Simulation summary

## Y2PdGa (space group Amm2)
PBEsol results
volume: 22 Å³ per atom